{"compound": "rhombohedral Sc₄Ir₂PdGa intermetallic", "space_group": "R3̄m, #166", "method": "r2SCAN meta-GGA", "volume-normalized absorption cross section of a small nanosphere in water (400–700 nm) [μm²/μm³]": 20, "volume-normalized absorption cross section of a small nanosphere in water (700–1350 nm) [μm²/μm³]": 7.6}